Simulation summary

| compound | space group | case | method | surface energy [J/m²] |
|---|---|---|---|---|
| orthorhombic InSc2YN4 | Imma | (1 1 0) facet, 4.6 Å thick | SevenNet-l3i5 (machine-learned potential) | 0.80 |